Calculated properties

orthorhombic TaAlSi in Fdd2, orthorhombic
functional: r2SCAN meta-GGA
magnetic moment: 0.00 μ_B/atom

Cr4C3 in Cmmm
functional: r2SCAN meta-GGA
magnetic moment: 0.00 μ_B/atom

trigonal In₂Ti₂Nb₂N₃ in P3̄m1, trigonal
functional: r2SCAN meta-GGA
magnetic moment: 0.00 μ_B/atom

Ba8Ga3 in P-1
functional: DFT (PBEsol)
magnetic moment: 0.00 μ_B/atom

Rb2NaCa4CuI12 in C2/m
functional: r2SCAN meta-GGA
magnetic moment: 0.00 μ_B/atom

trigonal Mn₆Sc₂O₉ in P3̄1m, trigonal
functional: r2SCAN meta-GGA
magnetic moment: 0.00 μ_B/atom

tetragonal K₂Ga₇Sn in P4̄m2, tetragonal
functional: r2SCAN+rVV10
magnetic moment: 0.00 μ_B/atom

orthorhombic NiIr in Pnma, orthorhombic
functional: r2SCAN meta-GGA
magnetic moment: 0.61 μ_B/atom

Ga(NH2)F2 in Cc
functional: vdW-DF3-opt2
magnetic moment: 0.00 μ_B/atom

tetragonal KMn₈O₁₆ in P4/n, tetragonal
functional: DFT (PBEsol)
magnetic moment: 0.00 μ_B/atom

orthorhombic MoGaB in Cmcm, orthorhombic
functional: r2SCAN meta-GGA
magnetic moment: 0.00 μ_B/atom

ZnBeSe2 in Pna21
functional: r2SCAN meta-GGA
magnetic moment: 0.00 μ_B/atom

tetragonal BaPd₂P₂ in P4/mmm, tetragonal
functional: r2SCAN meta-GGA
magnetic moment: 0.00 μ_B/atom

monoclinic Ca₂₃PdSn₄O₃₂ in P2/m, monoclinic
functional: r2SCANh
magnetic moment: 0.00 μ_B/atom

trigonal Zr₁₂Au₄C₉Bi₆ in P31m, trigonal
functional: r2SCAN meta-GGA
magnetic moment: 0.00 μ_B/atom

rhombohedral Hf₄ZnPb₂C₂ in R3m, rhombohedral
functional: r2SCAN meta-GGA
magnetic moment: 0.00 μ_B/atom